formula  symmetry  system  method  mean atomic volume [A^3/atom]
RhCu3  I4/mmm  -  MACE-MPA-0 (machine-learned potential)  12.6
CsK₄CuO₂Se  P4/mmm  -  r2SCAN+D3(BJ)-ATM  28.6
ScMn₂Si₂  I4/mmm  -  MACE-MPA-0 (machine-learned potential)  14.6
InAl2PAs2  Imm2  at 1 GPa  MS1  23.7